Calculated properties

1. a-InGaZnO$_{4}$, O atom (bonded to 2 In, 1 Ga and 1 Zn; 3.71 Å from the defect) at interstitial H (charge +1; as a hydroxyl; nearest metals Ga at 2.3 Å, Zn at 2.5 Å, Zn at 2.5 Å, In at 2.6 Å and Zn at 2.7 Å): LAK on r²SCAN geometries (remark: such values missed their lab check; a learned potential made the glass; the sign means little, as η is near 1) ¹⁷O QCC (C_Q) 2.21 MHz
2. amorphous In-Ga-Zn oxide (In:Ga:Zn = 4:1:1), O atom (bonded to 2 In and 1 Ga at 1.86 to 2.10 Å), defect-free, quenched sample 3: r2SCAN meta-GGA (remark: such values missed their lab check; a learned potential made the glass) ¹⁷O QCC (C_Q) 4.56 MHz, quadrupolar asymmetry 0.17
3. a-InGaZnO (In:Ga:Zn = 1:1:2), O atom (bonded to 1 In, 1 Ga and 1 Zn; to 2 In, 1 Ga and 1 Zn without the defect; 2.63 Å from the defect) at an O vacancy holding one H (charge -1; as H on metal; the missing O was bonded to 1 In, 1 Ga and 2 Zn; nearest metals In at 1.7 Å, In at 2.1 Å, Zn at 2.2 Å, Ga at 2.7 Å and Zn at 3.2 Å): HSE06 on r²SCAN geometries (remark: such values missed their lab check; a learned potential made the glass; metals trap two of the electrons, and in HSE06 such forms are almost never as stable as charge +1; includes a lasting rearrangement of the glass; the sign means little, as η is near 1) ¹⁷O QCC (C_Q) 3.69 MHz